DFT results

At the RPBE ΔSCF on r2SCAN+rVV10 geometries level, a Ga atom (bonded to 3 C, and to N of the surface) of intact adsorbed GaEt3 on bare cubic TaN(100), distorted (coverage 0.65 per nm²) (remark: its lab check passed, but had no case like this; the thin slab distorts; the surface is metastable, as it has a lower form; the slab is probably too thin, so it may be 0.4 eV off; its calibration, in a metal, may not carry over) shows a Ga 2p3/2 binding energy (referenced to the Fermi level, calibrated to one measured line) of 1117.02 eV.
According to PBEsol ΔSCF on r2SCAN+rVV10 geometries, a surface Ga atom (bonded to 3 As, and to N of the adsorbate; 0.4 Å below the adsorbate-free surface's top heavy atom) beside intact adsorbed NH3 on bare, unpassivated (110) GaAs (coverage 0.74 per nm²) (remark: its lab check passed, but had no case like this; its calibration, in a metal, may not carry over) has a BE(Ga 2p3/2) relative to E<sub>vac</sub> of the surface prior to adsorption (single-line experimental calibration) of 1121.74 eV.
At the PBEsol ΔSCF on r2SCAN+rVV10 geometries level, a surface Ga atom (bonded to 3 O, and to Cl of the adsorbate; 0.3 Å below the adsorbate-free surface's top heavy atom) beside reacted MoO2Cl2 (split into ClMoO2 (on Ga and O) and Cl (on Ga)) on bare (010) β-Ga<sub>2</sub>O<sub>3</sub> (coverage 0.73 per nm²) (remark: its lab check passed, but had no case like this; the surface is metastable, as it has a lower form; its calibration, in a metal, may not carry over; other products may be lower) shows a BE(Ga 2p3/2) relative to E<sub>vac</sub> of the surface prior to adsorption (single-line experimental calibration) of 1123.06 eV.
According to r2SCAN ΔSCF on r2SCAN+rVV10 geometries, a Ga atom (bonded to 3 C, and to 3 W of the surface) of intact adsorbed GaMe3 on adsorbate-free W(110) (coverage 0.88 per nm²) (remark: its lab check passed, but had no case like this; its calibration, in a metal, may not carry over; at best metastable, as a reacted form is lower) has a Ga 2p3/2 binding energy (referenced to the Fermi level, calibrated to one measured line) of 1116.14 eV.
At the PBEsol ΔSCF on r2SCAN+rVV10 geometries level, a Ga atom (in C2H6Ga; bonded to 2 C, and to 2 O of the surface) of reacted GaMe3 (split into C2H6Ga (on O) and CH3O (with O from the slab, with no bond to the surface)) on bare, unpassivated (111) Cu<sub>2</sub>O (coverage 0.81 per nm²) (remark: its lab check passed, but had no case like this; another termination may be more stable; the surface is metastable, as it has a lower form; includes a rearrangement of the slab; its calibration, in a metal, may not carry over; other products may be lower) shows a BE(Ga 2p3/2) relative to E<sub>vac</sub> of the surface prior to adsorption (single-line experimental calibration) of 1121.86 eV.
At the HSE06 ΔSCF on r2SCAN+rVV10 geometries level, a surface Ga atom (bonded to 3 N, and to O of the adsorbate; level with the adsorbate-free surface's top heavy atom; Ga-N 1.85 to 1.98 Å, Ga-adsorbate O 1.89 Å) beside reacted hexafluoroacetylacetone (enol) (split into C5HF6O2 (on Ga and N) and H (on N)) on bare, unpassivated (10-10) GaN (coverage 1.01 per nm²) (remark: its lab check passed, but had no case like this; its calibration, in a metal, may not carry over; other products may be lower) shows a BE(Ga 2p3/2) relative to E<sub>vac</sub> of the surface prior to adsorption (single-line experimental calibration) of 1121.57 eV.